Relaxed structures from a DFT study of an O vacancy holding one H in amorphous In-La oxide (In:La = 5:1)

They can include metastable forms and reference structures, such as a clean host or a free molecule. Learned potentials proposed many of the starting structures, and made any amorphous part.

A periodic cell (HIn50La10O89, charge +1), relaxed in r2SCAN:
150
Lattice="12.8158 0 0 0 12.8158 0 0 0 12.8158" pbc="T T T"
O 11.526 11.497 0.075
O 8.399 9.796 0.441
In 9.467 8 0.453
O 1.289 10.316 0.524
O 2.595 12.635 0.648
O 6.209 7.887 0.802
In 7.18 0.669 0.974
In 9.717 11.274 1.04
In 0.394 12.432 1
O 4.231 3.673 1.197
In 4.116 7.824 1.198
In 3.384 1.652 1.277
In 6.476 10.093 1.316
O 2.042 7.307 1.358
O 9.861 4.373 1.678
O 11.416 7.824 1.732
O 12.288 1.437 1.776
In 11.476 5.709 1.803
O 4.199 9.899 1.831
O 5.303 1.271 1.893
In 10.098 2.219 1.908
O 7.91 2.349 1.93
In 6.087 3.363 2.141
La 2.439 5.041 2.125
O 6.841 5.309 2.092
O 0.181 4.343 2.173
O 8.786 7.226 2.322
O 6.899 11.918 2.412
La 0.899 9.081 2.564
O 2.152 2.558 2.684
In 6.67 7.303 2.873
O 0.11 11.472 2.908
O 9.862 10.559 2.971
O 9.561 0.556 3.157
In 8.75 5.124 3.257
O 4.526 7.28 3.274
O 6.573 9.344 3.371
In 0.116 2.462 3.466
In 10.152 8.468 3.453
In 5.548 0.39 3.731
In 11.096 12.148 3.814
In 4.48 9.699 3.922
O 10.86 5.888 4.008
O 10.781 2.824 4.072
O 5.28 2.857 4.102
O 3.43 0.555 4.261
O 12.063 8.876 4.312
O 2.406 10.343 4.281
O 2.826 4.83 4.464
In 3.218 2.652 4.572
O 7.988 3.715 4.624
O 1.638 7.522 4.615
O 7.769 6.682 4.716
H 8.527 7.313 4.729
La 7.814 11.051 4.726
In 1.197 12.03 4.694
O 12.463 0.651 4.761
In 8.878 1.811 4.776
O 5.262 11.384 4.962
O 7.116 0.657 5.112
In 12.466 6.914 5.076
In 3.654 6.606 5.176
O 1.159 2.745 5.314
In 11.017 4.206 5.584
O 10.197 11.494 5.596
O 3.997 8.635 5.733
In 6.132 3.783 5.76
In 1.871 9.126 6.007
In 3.767 12.422 6.097
O 12.728 5.216 6.187
O 5.471 5.766 6.15
In 11.262 9.71 6.201
O 0.35 10.633 6.234
O 6.871 9.316 6.347
In 1.819 4.441 6.443
O 1.761 0.118 6.577
O 3.885 3.45 6.633
In 6.892 7.204 6.601
In 0.084 1.456 6.752
O 9.552 4.946 6.812
O 11.637 7.747 6.809
O 9.069 1.497 6.961
O 2.678 6.203 7.206
O 11.471 2.944 7.312
In 4.977 9.573 7.338
O 7.892 11.761 7.277
O 4.797 0.813 7.377
In 6.956 0.89 7.38
O 6.862 3.132 7.598
O 3.503 10.998 7.604
In 9.967 12.362 7.649
In 10.418 6.5 7.927
O 8.413 7.502 7.913
O 10.111 10.119 7.92
O 11.971 0.095 8.117
O 1.61 8.983 8.055
In 7.992 9.788 8.095
O 1.496 3.153 8.152
In 8.965 3.4 8.181
In 3.502 2.325 8.344
O 5.426 7.758 8.255
La 1.05 11.35 8.492
La 4.67 5.585 8.638
In 1.431 7.115 8.798
In 12.482 3.825 8.908
O 5.794 10.488 9.145
O 12.544 5.892 9.162
In 4.485 12.191 9.213
O 2.734 0.667 9.279
O 6.311 0.549 9.425
O 9.447 5.144 9.528
O 10.418 7.687 9.661
O 9.527 11.9 9.856
O 8.58 2.433 10.048
O 4.583 3.41 9.989
O 3.071 6.522 9.994
In 8.343 7.019 10.034
In 10.332 9.823 10.024
O 12.294 10.692 10.129
O 8.102 9.282 10.156
O 6.333 6.513 10.502
In 6.507 2.373 10.624
O 11.77 2.952 10.568
La 5.35 8.639 10.687
O 3.146 11.432 10.796
La 7.361 11.777 10.933
In 11.714 6.808 11.011
O 0.675 7.918 11.021
La 10.905 0.588 11.057
In 2.301 0.49 11.311
La 9.387 4.059 11.751
O 0.334 0.678 11.886
In 3.811 4.085 11.926
In 2.266 6.905 11.941
O 10.889 8.782 11.92
In 12.728 9.806 11.93
O 6.202 0.825 11.991
O 6.812 3.891 12.117
O 8.615 6.489 12.12
O 3.501 8.669 12.116
O 2.672 2.319 12.183
O 5.636 10.597 12.257
O 1.846 4.886 12.39
O 11.53 5.361 12.441
La 0.123 3.144 12.602
In 6.538 5.911 12.635
O 10.527 2.265 12.704
O 4.364 6.038 12.668
O 8.82 12.697 12.679
In 3.434 10.723 12.785

A periodic cell (HIn50La10O89, charge +1), relaxed in HSE06:
150
Lattice="12.8158 0 0 0 12.8158 0 0 0 12.8158" pbc="T T T"
O 11.543 11.523 0.011
In 9.499 7.944 0.499
O 8.392 9.71 0.478
O 1.272 10.315 0.502
O 2.584 12.639 0.65
O 6.183 7.876 0.822
In 9.75 11.171 0.92
In 7.205 0.642 0.99
In 0.396 12.428 0.99
O 4.242 3.662 1.175
In 4.106 7.835 1.202
In 3.404 1.641 1.275
In 6.481 10.087 1.32
O 2.056 7.29 1.353
O 9.864 4.373 1.728
O 12.299 1.44 1.775
O 7.915 2.365 1.844
In 11.478 5.69 1.842
O 11.381 7.787 1.755
O 4.203 9.905 1.825
O 5.321 1.273 1.895
In 10.094 2.246 1.93
In 6.108 3.372 2.101
La 2.453 5.025 2.108
O 6.851 5.311 2.12
O 0.2 4.341 2.162
O 8.784 7.213 2.364
O 6.893 11.915 2.427
La 0.85 9.039 2.527
O 2.18 2.556 2.681
In 6.67 7.302 2.874
O 9.863 10.62 2.886
O 0.053 11.436 2.866
O 9.543 0.649 3.212
In 8.766 5.157 3.301
O 4.531 7.289 3.273
O 6.559 9.344 3.368
In 0.159 2.449 3.459
In 10.067 8.543 3.545
In 5.59 0.409 3.738
In 11.039 12.165 3.762
In 4.472 9.708 3.914
O 10.879 5.808 4.037
O 10.858 2.807 4.136
O 5.323 2.926 4.067
O 3.541 0.612 4.275
O 12.099 8.842 4.263
O 2.378 10.303 4.257
O 2.855 4.828 4.445
In 3.269 2.67 4.553
O 1.626 7.486 4.591
O 12.476 0.602 4.685
O 8.032 3.733 4.655
O 7.735 6.704 4.749
La 7.791 11.04 4.728
In 1.09 11.882 4.689
H 8.473 7.353 4.753
In 8.909 1.841 4.852
O 5.25 11.382 4.953
O 7.136 0.672 5.133
In 12.432 6.91 5.057
In 3.655 6.612 5.153
O 1.211 2.701 5.334
In 11.121 4.177 5.63
O 10.172 11.523 5.568
In 6.14 3.812 5.742
O 3.984 8.645 5.718
In 1.837 9.063 5.968
O 12.811 5.234 6.145
In 11.146 9.654 6.132
In 3.745 12.427 6.073
O 5.469 5.775 6.176
O 0.278 10.535 6.212
In 1.868 4.429 6.432
O 6.837 9.337 6.38
O 1.719 0.015 6.503
In 0.049 1.335 6.639
O 3.928 3.415 6.597
In 6.857 7.234 6.62
O 11.575 7.712 6.786
O 9.677 4.854 6.9
O 9.096 1.52 7.01
O 2.704 6.227 7.167
O 11.711 2.914 7.3
In 4.933 9.578 7.346
O 7.888 11.78 7.305
O 4.786 0.787 7.376
In 6.944 0.893 7.383
O 6.858 3.119 7.561
O 3.482 11.01 7.596
In 9.958 12.34 7.647
O 8.386 7.479 7.924
O 10.081 10.106 7.904
O 11.973 0.014 8.03
In 10.391 6.498 7.958
O 1.59 8.932 8.012
In 7.976 9.796 8.091
In 8.888 3.427 8.24
O 1.753 3.495 8.344
O 5.395 7.782 8.266
In 3.573 2.367 8.365
La 1.006 11.271 8.427
La 4.61 5.631 8.643
In 1.408 7.067 8.752
In 12.615 3.797 8.935
O 5.759 10.518 9.144
O 12.519 5.883 9.164
In 4.455 12.216 9.19
O 2.735 0.721 9.266
O 6.281 0.591 9.431
O 9.338 5.159 9.566
O 10.398 7.676 9.692
O 9.553 11.909 9.867
O 4.628 3.441 10.017
O 3.023 6.545 9.981
In 10.325 9.822 10.011
O 8.56 2.453 10.085
In 8.317 7.038 10.056
O 8.093 9.309 10.133
O 12.307 10.618 10.082
O 6.311 6.581 10.53
O 11.821 2.938 10.558
In 6.505 2.395 10.673
La 5.358 8.697 10.695
O 3.171 11.484 10.814
La 7.346 11.821 10.895
In 11.71 6.803 11.022
La 10.886 0.617 11.103
O 0.653 7.899 11.07
In 2.278 0.509 11.289
La 9.353 4.09 11.791
O 0.328 0.692 11.887
In 3.779 4.084 11.924
In 2.272 6.91 11.938
O 10.867 8.817 11.939
In 12.729 9.798 11.902
O 6.252 0.833 12.005
O 6.837 3.935 12.127
O 8.595 6.501 12.139
O 3.508 8.681 12.117
O 2.679 2.307 12.192
O 5.662 10.61 12.268
O 1.835 4.887 12.382
O 11.491 5.37 12.452
La 0.112 3.149 12.607
In 6.511 5.938 12.632
O 10.52 2.286 12.722
O 4.339 6.029 12.672
O 8.813 12.643 12.672
In 3.428 10.734 12.788

A periodic cell (HIn50La10O89, charge +1), relaxed in r2SCAN:
150
Lattice="12.8158 0 0 0 12.8158 0 0 0 12.8158" pbc="T T T"
O 11.52 11.491 0.126
In 9.531 8.008 0.464
O 8.431 9.78 0.46
O 1.308 10.356 0.511
O 2.646 12.689 0.642
O 6.176 7.91 0.745
In 7.213 0.711 0.957
O 4.284 3.7 1.027
In 0.433 12.438 0.984
In 9.697 11.288 1.095
In 3.421 1.735 1.22
In 4.088 7.86 1.173
O 2.02 7.348 1.343
In 6.504 10.071 1.328
O 9.943 4.388 1.591
O 12.436 1.478 1.739
O 6.888 5.302 1.814
In 11.553 5.726 1.758
O 11.422 7.825 1.764
O 4.229 9.915 1.835
O 5.336 1.341 1.926
In 10.168 2.254 1.912
O 7.953 2.392 1.906
In 6.092 3.403 2.083
La 2.522 5.07 2.143
O 0.242 4.382 2.219
O 8.763 7.241 2.293
O 6.933 11.912 2.372
La 0.76 9.052 2.529
O 2.299 2.631 2.73
In 6.625 7.218 2.79
O 0.116 11.451 2.891
O 9.628 0.513 3.026
O 9.829 10.514 3.014
In 8.759 5.13 3.099
O 4.482 7.253 3.249
O 6.577 9.264 3.38
In 0.228 2.483 3.459
In 9.905 8.413 3.636
In 5.569 0.271 3.657
In 11.117 12.116 3.789
O 10.839 5.87 3.948
In 4.467 9.618 3.923
O 10.91 2.764 4.015
O 5.384 3.329 4.095
O 3.602 0.693 4.33
O 2.423 10.363 4.299
O 7.363 6.08 4.436
O 11.919 8.858 4.353
O 2.796 4.904 4.515
O 1.552 7.556 4.516
O 8.379 3.644 4.591
O 12.48 0.639 4.74
In 8.95 1.669 4.713
In 3.392 2.775 4.651
In 1.187 12.022 4.687
La 7.771 10.985 4.778
In 12.454 6.86 4.944
O 5.258 11.33 4.897
O 7.128 0.623 5.027
O 1.192 2.76 5.308
In 3.792 6.549 5.257
In 10.861 4.211 5.499
In 6.556 4.186 5.592
O 10.17 11.565 5.573
O 3.941 8.593 5.744
H 10.224 7.633 6.024
In 1.845 9.083 5.966
In 7.458 7.256 6.112
In 3.778 12.351 6.066
O 12.604 5.253 6.19
In 11.259 9.824 6.173
O 0.342 10.643 6.189
O 5.625 6.022 6.399
O 6.736 9.238 6.418
O 1.779 0.094 6.543
In 1.738 4.471 6.451
O 11.071 7.642 6.535
In 0.098 1.508 6.731
O 3.776 3.542 6.69
O 9.454 5.026 6.785
O 9.075 1.437 6.892
O 2.658 6.214 7.178
O 7.865 11.75 7.221
O 4.781 0.788 7.338
In 6.923 0.939 7.279
O 11.344 3.001 7.311
O 6.944 3.177 7.408
In 4.874 9.371 7.47
O 3.483 10.932 7.597
In 9.943 12.382 7.651
O 8.323 7.541 7.933
O 1.239 8.864 7.935
O 10.108 10.128 7.879
O 11.984 0.106 8.051
O 1.362 3.029 8.077
In 9.012 3.34 8.118
In 10.518 6.297 8.069
In 7.93 9.804 8.107
In 3.473 2.325 8.304
La 1.035 11.357 8.442
La 4.758 5.646 8.658
O 4.407 7.933 8.835
In 12.45 3.797 8.918
In 1.6 7.088 8.854
O 12.516 5.897 9.085
O 5.87 10.479 9.115
In 4.513 12.177 9.15
O 2.74 0.648 9.234
O 6.328 0.574 9.365
O 9.481 5.106 9.532
O 10.46 7.697 9.615
O 9.536 11.92 9.814
O 4.595 3.386 9.937
O 8.62 2.39 9.975
In 8.383 7.047 10.019
In 10.338 9.834 9.994
O 2.812 5.912 10.104
O 12.28 10.737 10.119
O 8.169 9.314 10.17
O 6.362 6.554 10.397
In 6.525 2.397 10.561
O 11.774 2.935 10.587
La 5.416 8.713 10.807
O 3.222 11.456 10.793
La 7.373 11.842 10.912
In 11.77 6.851 10.992
O 0.745 7.945 10.957
La 10.925 0.568 11.072
In 2.331 0.498 11.273
La 9.422 4.046 11.732
O 0.358 0.617 11.845
In 3.673 4.169 11.767
O 6.967 3.938 11.938
O 10.953 8.771 11.895
In 12.755 9.853 11.905
O 6.238 0.884 11.974
In 2.256 6.888 11.96
O 2.615 2.356 12.116
O 8.644 6.533 12.086
O 3.47 8.698 12.098
O 5.662 10.692 12.306
O 11.583 5.393 12.403
In 6.539 5.901 12.531
La 0.151 3.14 12.62
O 1.803 4.901 12.571
O 4.359 6.09 12.569
O 10.558 2.228 12.714
O 8.828 12.679 12.671
In 3.461 10.765 12.798

A periodic cell (HIn50La10O89, charge +1), relaxed in HSE06:
150
Lattice="12.8158 0 0 0 12.8158 0 0 0 12.8158" pbc="T T T"
In 3.469 10.756 0.007
O 11.524 11.475 0.13
In 9.586 7.961 0.49
O 8.436 9.693 0.499
O 1.285 10.325 0.495
O 2.652 12.659 0.681
O 6.154 7.902 0.772
In 7.2 0.678 0.946
O 4.3 3.682 1.04
In 9.694 11.211 1.028
In 0.452 12.389 0.999
In 4.074 7.862 1.206
In 3.439 1.704 1.254
O 2.039 7.304 1.338
In 6.518 10.064 1.345
O 11.578 7.687 1.528
O 9.911 4.394 1.606
O 12.463 1.416 1.738
In 11.572 5.633 1.722
O 7.945 2.402 1.76
O 6.937 5.326 1.824
O 5.36 1.357 1.934
In 10.116 2.276 1.919
O 4.221 9.905 1.876
In 6.131 3.426 2.064
O 0.258 4.305 2.146
La 2.526 5.03 2.106
O 8.839 7.284 2.354
La 0.553 8.935 2.408
O 6.915 11.92 2.374
O 2.317 2.622 2.735
In 6.639 7.211 2.787
O 0.072 11.366 2.907
O 9.757 10.583 2.992
O 9.599 0.6 3.099
In 8.824 5.183 3.167
O 4.519 7.246 3.266
In 0.241 2.444 3.434
O 6.61 9.259 3.383
In 5.609 0.319 3.676
In 11.068 12.14 3.749
In 9.586 8.557 3.831
O 10.884 5.782 3.933
In 4.521 9.643 3.949
O 10.93 2.784 4.031
O 5.362 3.434 4.048
O 11.681 8.832 4.257
O 3.702 0.764 4.362
O 1.398 7.74 4.436
O 8.311 3.64 4.521
O 2.781 4.961 4.493
O 7.398 6.14 4.468
In 3.406 2.805 4.635
O 2.637 10.604 4.621
O 12.467 0.625 4.705
In 1.068 11.939 4.718
In 9 1.73 4.799
La 7.749 11.077 4.806
In 12.363 6.927 4.913
O 5.336 11.357 4.894
O 7.155 0.687 5.049
O 1.189 2.775 5.283
In 3.871 6.518 5.258
In 11.024 4.194 5.531
In 6.547 4.188 5.563
O 10.16 11.606 5.563
O 3.969 8.561 5.728
In 1.884 9.074 5.971
In 3.722 12.283 5.993
In 7.389 7.295 6.146
H 10.176 7.635 6.111
In 11.176 9.826 6.129
O 12.679 5.344 6.155
O 0.282 10.538 6.161
In 1.76 4.484 6.428
O 5.64 6.001 6.415
O 1.733 0.052 6.529
O 6.714 9.267 6.461
O 11.043 7.639 6.562
In 0.134 1.482 6.694
O 3.787 3.535 6.655
O 9.565 4.926 6.803
O 9.085 1.475 6.947
O 2.679 6.23 7.16
O 7.871 11.787 7.243
O 4.743 0.732 7.301
In 6.883 0.949 7.272
O 11.507 2.967 7.26
O 6.922 3.176 7.364
In 4.854 9.402 7.48
O 3.473 10.937 7.618
In 9.948 12.4 7.665
O 8.343 7.514 7.916
O 1.298 8.857 7.939
O 10.082 10.135 7.868
O 11.995 0.058 7.99
O 1.44 3.088 8.081
In 8.929 3.369 8.143
In 10.5 6.271 8.096
In 7.925 9.831 8.106
In 3.493 2.321 8.275
La 1.006 11.332 8.398
La 4.731 5.691 8.694
In 1.534 7.053 8.818
O 4.516 7.952 8.831
In 12.502 3.742 8.927
O 12.489 5.849 9.089
O 5.867 10.523 9.134
In 4.487 12.196 9.121
O 6.291 0.623 9.349
O 2.751 0.674 9.255
O 9.406 5.113 9.537
O 10.46 7.673 9.632
O 9.553 11.935 9.825
O 4.583 3.408 9.946
O 8.566 2.437 9.988
In 8.377 7.061 10.028
In 10.334 9.827 9.976
O 2.802 5.991 10.065
O 8.173 9.324 10.138
O 12.284 10.705 10.09
O 6.37 6.605 10.436
In 6.495 2.42 10.58
O 11.812 2.846 10.562
La 5.429 8.756 10.82
O 3.268 11.482 10.83
La 7.352 11.888 10.864
In 11.756 6.831 11.02
O 0.724 7.906 10.988
La 10.939 0.538 11.136
In 2.342 0.484 11.285
La 9.387 4.04 11.748
In 3.697 4.128 11.806
O 0.375 0.571 11.857
O 6.936 3.973 11.932
In 2.283 6.875 11.948
O 10.932 8.8 11.875
In 12.763 9.828 11.863
O 6.257 0.884 11.958
O 8.66 6.533 12.098
O 3.492 8.698 12.121
O 2.641 2.315 12.16
O 11.558 5.309 12.346
O 5.692 10.698 12.339
O 1.817 4.873 12.522
In 6.535 5.926 12.542
La 0.159 3.093 12.603
O 4.352 6.065 12.575
O 10.568 2.234 12.735
O 8.812 12.628 12.665

A periodic cell (HIn50La10O89, charge +1), relaxed in r2SCAN:
150
Lattice="12.8158 0 0 0 12.8158 0 0 0 12.8158" pbc="T T T"
O 11.509 11.499 0.112
In 9.473 8.051 0.414
O 8.414 9.848 0.439
O 1.294 10.374 0.489
O 2.63 12.71 0.597
O 6.169 7.946 0.733
In 7.276 0.76 0.995
O 4.262 3.699 0.977
In 0.422 12.448 0.983
In 9.7 11.319 1.127
In 3.425 1.739 1.179
In 4.076 7.902 1.171
O 2 7.368 1.333
In 6.481 10.121 1.317
O 9.921 4.411 1.613
O 12.453 1.497 1.744
In 11.539 5.755 1.743
O 11.37 7.852 1.699
O 6.849 5.339 1.839
O 4.208 9.957 1.824
O 5.348 1.366 1.898
In 10.213 2.271 1.957
In 6.086 3.418 1.991
O 7.971 2.398 2.095
La 2.517 5.08 2.106
O 0.217 4.389 2.198
O 8.722 7.291 2.266
O 6.981 11.948 2.361
La 0.804 9.055 2.531
O 2.313 2.65 2.689
In 6.601 7.281 2.796
O 0.091 11.433 2.876
O 9.827 10.5 3.023
O 9.669 0.508 3.059
In 8.699 5.194 3.058
O 4.463 7.314 3.245
O 6.568 9.316 3.35
In 0.261 2.491 3.475
In 10.018 8.382 3.548
In 5.635 0.324 3.644
In 11.112 12.067 3.847
O 10.776 6.002 3.913
In 4.465 9.633 3.926
O 10.949 2.768 4.032
O 5.475 3.316 4.065
O 3.687 0.734 4.328
O 11.983 8.813 4.298
O 2.395 10.289 4.285
O 7.325 6.13 4.431
O 2.844 4.873 4.48
O 1.63 7.51 4.54
In 3.462 2.788 4.601
In 8.97 1.71 4.721
In 1.137 11.882 4.713
O 12.516 0.598 4.752
O 8.567 3.782 4.787
La 7.795 10.975 4.778
O 5.282 11.363 4.838
O 7.174 0.666 5.044
In 12.515 6.851 5.012
In 3.729 6.58 5.229
O 1.326 2.649 5.282
In 10.674 4.34 5.385
In 6.549 4.249 5.566
O 10.211 11.456 5.618
H 9.744 6.733 5.715
O 3.946 8.611 5.761
O 12.626 5.005 5.872
In 1.82 9.023 6.011
In 3.856 12.367 6.042
In 7.373 7.295 6.167
In 11.212 9.585 6.225
O 0.295 10.543 6.247
O 6.727 9.335 6.316
In 1.747 4.429 6.406
O 5.556 6.021 6.357
O 9.391 6.097 6.365
O 1.843 12.752 6.522
In 0.326 1.38 6.69
O 3.771 3.563 6.705
O 11.796 7.646 6.816
O 9.14 1.467 6.939
O 2.584 6.201 7.163
O 7.868 11.788 7.231
O 4.836 0.832 7.318
In 6.966 0.942 7.292
O 6.977 3.241 7.391
O 10.807 3.894 7.497
In 4.882 9.348 7.486
O 3.592 10.987 7.607
In 9.984 12.342 7.625
O 9.999 10.045 7.882
O 11.995 0.252 8.03
O 1.222 2.965 7.985
In 10.76 6.261 8.018
O 1.559 8.957 8.069
O 7.528 7.667 8.174
In 7.828 9.85 8.152
In 3.596 2.349 8.311
In 8.919 3.301 8.279
La 1.119 11.271 8.475
La 4.833 5.708 8.662
In 12.397 3.75 8.917
In 1.635 7.087 8.872
O 4.374 7.939 8.872
O 5.888 10.49 9.143
O 2.781 0.717 9.216
O 12.608 5.839 9.167
In 4.537 12.197 9.159
O 6.327 0.604 9.4
O 9.289 5.169 9.359
O 10.4 7.635 9.56
O 9.559 11.954 9.784
O 4.643 3.413 9.956
In 8.337 7.03 9.982
In 10.313 9.814 9.969
O 8.576 2.383 10.122
O 2.868 5.888 10.138
O 12.271 10.71 10.071
O 8.191 9.37 10.245
O 6.297 6.496 10.504
O 11.665 2.945 10.576
In 6.487 2.394 10.681
O 3.155 11.477 10.744
La 5.452 8.711 10.815
O 0.737 7.954 10.947
La 7.404 11.84 10.943
In 11.757 6.876 10.987
La 10.882 0.589 11.1
In 2.291 0.53 11.241
In 3.612 4.224 11.725
O 0.327 0.649 11.839
La 9.417 4.095 11.752
O 10.937 8.766 11.846
In 12.728 9.875 11.893
O 6.243 0.852 12.038
In 2.248 6.919 11.964
O 2.586 2.389 12.076
O 6.959 3.887 12.128
O 8.627 6.533 12.066
O 3.473 8.718 12.078
O 5.636 10.714 12.283
O 11.545 5.402 12.385
La 0.13 3.158 12.627
O 1.746 4.929 12.559
In 6.5 5.908 12.568
O 4.299 6.098 12.675
O 8.869 12.73 12.684
O 10.54 2.289 12.75
In 3.442 10.784 12.759

A periodic cell (HIn50La10O89, charge +1), relaxed in HSE06:
150
Lattice="12.8158 0 0 0 12.8158 0 0 0 12.8158" pbc="T T T"
O 11.506 11.505 0.122
In 9.571 8.008 0.474
O 8.433 9.753 0.494
O 1.287 10.36 0.488
O 2.645 12.696 0.664
O 6.174 7.912 0.756
In 7.252 0.746 1.008
In 0.437 12.408 1
O 4.277 3.731 1.059
In 9.703 11.245 1.092
In 3.42 1.744 1.242
In 4.087 7.878 1.166
O 2.051 7.343 1.312
In 6.505 10.094 1.342
O 11.559 7.725 1.499
O 9.906 4.41 1.578
O 12.512 1.463 1.712
In 11.558 5.682 1.722
O 6.917 5.337 1.83
O 4.247 9.924 1.823
O 5.344 1.399 1.93
In 10.181 2.288 1.96
O 7.947 2.396 2.052
In 6.092 3.448 2.083
O 0.241 4.338 2.138
La 2.483 5.088 2.127
O 8.792 7.32 2.327
O 6.911 11.945 2.373
La 0.601 8.957 2.477
O 2.338 2.665 2.746
In 6.61 7.246 2.788
O 0.012 11.37 2.879
O 9.703 10.556 3.034
O 9.652 0.56 3.101
In 8.77 5.21 3.081
O 4.484 7.266 3.254
In 0.277 2.439 3.443
O 6.551 9.283 3.381
In 5.584 0.299 3.636
In 9.608 8.52 3.849
In 11.06 12.066 3.839
O 10.79 5.861 3.888
In 4.424 9.62 3.916
O 10.997 2.758 3.982
O 5.462 3.442 4.123
O 11.675 8.809 4.242
O 2.386 10.288 4.291
O 3.715 0.815 4.382
O 7.366 6.128 4.449
O 1.387 7.573 4.429
O 2.827 4.93 4.506
O 12.517 0.57 4.72
In 8.918 1.688 4.732
In 3.464 2.853 4.651
O 8.578 3.737 4.729
In 1.09 11.832 4.695
La 7.696 11.03 4.837
O 5.205 11.36 4.844
O 7.106 0.667 5.04
In 12.326 6.894 4.987
O 1.252 2.711 5.283
In 3.852 6.531 5.273
In 10.773 4.223 5.416
In 6.645 4.289 5.588
O 10.158 11.474 5.608
H 9.693 6.442 5.668
O 3.906 8.576 5.737
In 1.782 8.957 5.943
O 12.579 5.128 6.011
In 7.418 7.407 6.1
In 3.815 12.416 6.059
In 11.175 9.658 6.226
O 0.279 10.5 6.196
In 1.695 4.478 6.409
O 9.54 5.802 6.378
O 5.641 6.052 6.411
O 6.641 9.358 6.404
O 1.797 12.758 6.484
In 0.282 1.407 6.665
O 3.708 3.591 6.742
O 11.758 7.752 6.81
O 9.075 1.405 6.902
O 2.584 6.244 7.127
O 7.836 11.79 7.246
O 4.802 0.862 7.345
In 6.931 0.957 7.3
O 7.037 3.244 7.374
O 10.899 3.469 7.422
In 4.804 9.407 7.475
O 3.564 11.044 7.631
In 9.963 12.356 7.636
O 12.004 0.179 7.947
O 10.026 10.128 7.91
O 1.195 2.988 7.988
In 10.725 6.429 8.016
O 8.068 7.701 7.996
O 1.588 8.956 8.009
In 8.977 3.282 8.245
In 7.838 9.864 8.158
In 3.517 2.373 8.338
La 1.068 11.276 8.4
La 4.766 5.728 8.695
In 1.543 7.097 8.822
O 4.545 7.96 8.842
In 12.346 3.777 8.901
O 12.55 5.867 9.125
O 5.873 10.532 9.169
In 4.528 12.228 9.177
O 2.772 0.728 9.258
O 9.431 5.166 9.294
O 6.321 0.638 9.399
O 10.441 7.689 9.632
O 9.565 11.988 9.822
O 4.611 3.432 9.979
In 8.391 7.048 9.965
In 10.309 9.857 9.994
O 8.586 2.421 10.09
O 2.819 5.997 10.056
O 12.294 10.71 10.063
O 8.171 9.386 10.222
O 6.392 6.563 10.439
O 11.719 2.905 10.575
In 6.509 2.425 10.657
La 5.488 8.753 10.826
O 3.239 11.52 10.815
La 7.386 11.883 10.93
In 11.761 6.888 11.036
O 0.731 7.946 10.967
La 10.906 0.573 11.165
In 2.315 0.517 11.286
La 9.457 4.086 11.721
O 0.354 0.619 11.849
In 3.683 4.181 11.812
In 2.286 6.912 11.927
O 10.937 8.829 11.862
In 12.756 9.871 11.867
O 6.285 0.901 12.03
O 7.002 3.956 12.015
O 2.635 2.358 12.143
O 8.695 6.544 12.06
O 3.507 8.718 12.083
O 11.572 5.338 12.333
O 5.689 10.714 12.319
O 1.812 4.918 12.53
In 6.565 5.931 12.533
La 0.161 3.137 12.603
O 4.378 6.093 12.553
O 8.839 12.681 12.722
O 10.547 2.279 12.768
In 3.459 10.773 12.8
